Computed values

P-4m2 InGaSb2(100) [zincblende (110)] on Pnma YScO3(001), fit 2 by r2SCAN+rVV10 with HSE06 band edges -> valence offset (film less substrate) 3.42 eV, conduction offset (film less substrate) -2.77 eV
cubic PrN(100) grown on orthorhombic BaTiO3(100) by r2SCAN+rVV10 with HSE06 band edges (remark: 4f levels left out) -> valence offset (film less substrate) 2.27 eV, conduction offset (film less substrate) -0.825 eV
cubic KMgF3(100) grown on cubic KZnF3(100) by r2SCAN+rVV10 with HSE06 band edges -> valence offset (film less substrate) -1.26 eV, conduction offset (film less substrate) 2.16 eV
trigonal MgI2(0001) grown on monoclinic BiVO4(010) by r2SCAN+rVV10 with HSE06 band edges -> valence offset (film less substrate) 0.914 eV, conduction offset (film less substrate) 1.91 eV
orthorhombic BaI2(001) grown on TiO2(101) (P42/mnm) by r2SCAN+rVV10 with HSE06 band edges -> valence offset (film less substrate) 1.15 eV, conduction offset (film less substrate) 1.67 eV
hexagonal BN(0001) grown on hexagonal Si3N4(0001), coincidence cell 2 by r2SCAN+rVV10 with HSE06 band edges -> valence offset (film less substrate) 0.189 eV, conduction offset (film less substrate) -0.0847 eV
Pnma Ca2SiO4(110) on I41/a CaMoO4(101) by r2SCAN+rVV10 with HSE06 band edges -> valence offset (film less substrate) 1.71 eV, conduction offset (film less substrate) 2.82 eV
Fddd RuAl2(001) on R-3c AlF3(0001) by r2SCAN+rVV10 with HSE06 band edges -> valence offset (film less substrate) 7.35 eV, conduction offset (film less substrate) -2.80 eV